We ran EAM (force field) on the (110) surface of Ti4FePd3 (P4/mmm) (4.0 Å film) and found that its surface energy σ is 1.61 J/m2.